First-principles data

When CaOF (No. 12) (ε_biax = +3.6% in the (001) plane) is calculated with r2SCAN, the average electron effective mass is 1.28 mₑ.
We ran PBEsol on LaScO3 (No. 167) (fixed LaAlO3 cell) and found that its average electron effective mass is 0.87 mₑ.
When CsKLaBiTe4 (No. 10) is calculated with r2SCAN (remark: doubtful), the average electron effective mass is 0.26 mₑ.
We ran HISS on CsGeBiBr6 (No. 149) and found that its average electron effective mass is 0.66 mₑ.
When ordered Zr0.75Ti0.25O2 (No. 215) is calculated with LDA (remark: doubtful), the average electron effective mass is 2.36 mₑ.
When Tl2PbGe2Te4 (No. 12) is calculated with r2SCAN (remark: doubtful), the average electron effective mass is 0.29 mₑ.
When Mg2Pb3Se3S2 (No. 44) (uniaxially strained by +1.5% along [100], zero transverse strain) is calculated with PBEsol, the average electron effective mass is 0.23 mₑ.
When CaMnTeSO8 (No. 156) (fixed CaMgTeSO8 cell) is calculated with PBEsol, the average electron effective mass is 0.59 mₑ.
We ran rev-vdW-DF2 on YAl3B2N6 (P3m1) (at 10 GPa) (remark: doubtful) and found that its average electron effective mass is 1.84 mₑ.
We ran PBEsol+D3(BJ) on CO2 (No. 136) (at a pressure of 0.5 GPa) and found that its average electron effective mass is 0.75 mₑ.
We ran PBEsol on ordered CdS0.6Te0.4 (No. 44) (ε_biax = +0.75% in the (010) plane) (remark: doubtful: the gap is so narrow that the bands may be inverted) and found that its average electron effective mass is 0.06 mₑ.
When K2Ti4O9 (No. 12) (uniaxially strained by +2.4% along [010], zero transverse strain) is calculated with HSE06, the average electron effective mass is 2.68 mₑ.
We ran r2SCAN-L on Ge3SnSeTe3 (No. 160) and found that its average electron effective mass is 0.24 mₑ.
We ran r2SCAN+rVV10 on C34H20F4O2 (No. 2) (at a pressure of 4.5 GPa) (remark: doubtful) and found that its average electron effective mass is 1.98 mₑ.
When CaAl2S4 (I4/m) is calculated with HSE06, the average electron effective mass is 0.33 mₑ.
We ran PBEsol on ordered Ge0.5Si0.5O2 (No. 113) (under biaxial strain of +1.6% in the (001) plane, other dimensions fixed) and found that its average electron effective mass is 0.32 mₑ.